Calculations on a single copper adatom on copper (100) with tantalum on a quarter of the top-layer lattice sites with RPBE (remark: not checked against measurements; the adatom is partly embedded, or the surface buckles under it; the added element's arrangement is assumed) yield a surface migration energy by the hopping mechanism, easiest direction of 0.429 eV and an E_a (exchange mechanism, adatom with surface atom) of 0.228 eV.
Calculations on the Ru monomer on W(110) with a quarter of the first-layer atoms replaced by Mo with PBEsol (remark: not checked against measurements; the added element's arrangement is assumed) yield a surface migration energy by the hopping mechanism, easiest direction of 0.974 eV.
Calculations on a single Ru adatom on Ru(0001) with In in a quarter of its top layer with r²SCAN+rVV10 (remark: not checked against measurements; the slab's magnetism may be an artefact; the added element's arrangement is assumed) yield a surface migration energy by the hopping mechanism, easiest direction of 1.223 eV.